Task: estimate the r2SCAN+rVV10 result for CdAt₃ [C2, No. 5].
Answer: Bader volume averaged over Cd sites 23.9 Å³ and Bader volume averaged over At sites 50.6 Å³

Task: estimate the r2SCAN result for CaLaAu₂Zn₂ [P3̄m1, No. 164].
Answer: Bader volume averaged over Ca sites 13.9 Å³, Bader volume averaged over La sites 22.7 Å³, Bader volume averaged over Au sites 30.6 Å³ and Bader volume averaged over Zn sites 19.1 Å³

Q: What does r2SCAN give for Zr2AgZn [P4/mmm]?
A: The Bader volume averaged over Zr sites is 16.9 Å³, the Bader volume averaged over Ag sites is 22.9 Å³ and the Bader volume averaged over Zn sites is 19.6 Å³.

Q: What does r2SCAN give for Zr2PdZn2 [P4/mbm]?
A: The Bader volume averaged over Zr sites is 15.5 Å³, the Bader volume averaged over Pd sites is 23.2 Å³ and the Bader volume averaged over Zn sites is 17.2 Å³.

Q: What does r2SCAN give for Y₅Mg₂₄ [I4̄3m, No. 217]?
A: The Bader volume averaged over Y sites is 22.6 Å³ and the Bader volume averaged over Mg sites is 21.7 Å³.

Task: estimate the r2SCAN result for Mg3IrAg2In3 [P-62m].
Answer: Bader volume averaged over Mg sites 6.3 Å³, Bader volume averaged over Ir sites 32.1 Å³, Bader volume averaged over Ag sites 24.8 Å³ and Bader volume averaged over In sites 24.5 Å³

Q: What does r2SCAN give for Sc₂Ni₂Cu [P4/mbm, No. 127]?
A: The Bader volume averaged over Sc sites is 10.8 Å³, the Bader volume averaged over Ni sites is 18.3 Å³ and the Bader volume averaged over Cu sites is 18.6 Å³.

Q: What does r2SCAN give for La₂MgRuO₆ [R3̄, No. 148]?
A: The Bader volume averaged over La sites is 17.6 Å³, the Bader volume averaged over Mg sites is 4.3 Å³, the Bader volume averaged over Ru sites is 10.2 Å³ and the Bader volume averaged over O sites is 12.1 Å³.